compound  functional  energy difference ΔE with respect to the trigonal prismatic 2H phase [meV atom⁻¹]
3R-WSe2  r2SCAN+D3(BJ)-ATM  1.70